First-principles data

[r2SCAN+rVV10] TlPO4 (I41/amd): formation energy per atom = -1.77 eV atom⁻¹
[r²SCAN] Li1 Mg2 N4 Sc1 Sr2 (P2_1/c): formation energy per atom = -1.02 eV atom⁻¹
[r²SCAN] Mo1 Na2 O6 Ti1 (P-31c): formation energy per atom = -2.48 eV atom⁻¹
[r²SCAN] Ni6 Sb2 Zn5 (R-3m): formation energy per atom = -0.21 eV atom⁻¹
[r²SCAN] C2 Na1 Zr6 (P-3m1): formation energy per atom = -0.43 eV atom⁻¹
[r²SCAN] Gd8 O24 V7 (P-1): formation energy per atom = -3.26 eV atom⁻¹
[r²SCAN] OsSeS (Pca21): formation energy per atom = -0.37 eV atom⁻¹
[r2SCAN+rVV10] LiZn3InS5 (P1): formation energy per atom = -1.01 eV atom⁻¹
[r²SCAN] Ho3 Ir1 (Pnma): formation energy per atom = -0.67 eV atom⁻¹
[r²SCAN] Cs1 Nb2 O4 (Pmmn): formation energy per atom = -2.57 eV atom⁻¹
[r²SCAN] Tl3Ba7F23 (P-3): formation energy per atom = -3.41 eV atom⁻¹
[r²SCAN] Ga2 Ta1 Zn1 (P4/mmm): formation energy per atom = -0.09 eV atom⁻¹
[r²SCAN] N9 Sc8 Th1 (I4/mmm): formation energy per atom = -2.06 eV atom⁻¹
[HSE] Ga16 In7 N24 Tl1 (Pm): formation energy per atom = -0.30 eV atom⁻¹
[r²SCAN] Lu1 Np1 O4 (R-3m): formation energy per atom = -3.60 eV atom⁻¹
[r²SCAN] Cu6 S8 Sn1 W1 (P-4m2): formation energy per atom = -0.44 eV atom⁻¹
[r²SCAN] Co2 P1 Si1 (P2_1/m): formation energy per atom = -0.50 eV atom⁻¹
[r2SCAN+rVV10] Al1 Ga2 S2 Se2 (Pnnm): formation energy per atom = -0.85 eV atom⁻¹
[r²SCAN] H5 Ni2 Zr2 (Amm2): formation energy per atom = -0.47 eV atom⁻¹
[r2SCAN+rVV10] Al2 Hf2 N5 Rb1 (P-3m1): formation energy per atom = -1.54 eV atom⁻¹
[r²SCAN] Al4 F15 Pd1 (C2/c): formation energy per atom = -3.37 eV atom⁻¹
[r2SCAN+rVV10] ordered Cs0.5Rb0.5ScO2 (P4mm): formation energy per atom = -2.96 eV atom⁻¹
[r2SCAN+D4] Ge2Si5H2 (Aem2): formation energy per atom = 0.03 eV atom⁻¹
[r²SCAN] B3 Ga1 Mg1 Ti1 (P-3m1): formation energy per atom = -0.59 eV atom⁻¹
[r2SCAN+U] ZnNi9O4(OH)8F4 (P2/m): formation energy per atom = -1.41 eV atom⁻¹
[r²SCAN] Ag3 Ca1 F6 (Cmmm): formation energy per atom = -2.08 eV atom⁻¹
[r²SCAN] Zr8O2N7 (P-3m1): formation energy per atom = -2.19 eV atom⁻¹
[r²SCAN] Au2 F6 In2 Se1 (Fd-3m): formation energy per atom = -1.98 eV atom⁻¹
[r2SCAN+rVV10] Bi1 Cs1 O3 (C2/m), no spin: formation energy per atom = -1.18 eV atom⁻¹
[r2SCAN+U+rVV10] Co1 Hf1 O6 Y2 (P2_1/c): formation energy per atom = -3.38 eV atom⁻¹
[GGA-PBEsol] Cd1 Mg1 P2 Sr1 (Cm): formation energy per atom = -0.81 eV atom⁻¹
[r²SCAN] Cu2 Mg1 Nd2 (P4/mbm): formation energy per atom = -0.19 eV atom⁻¹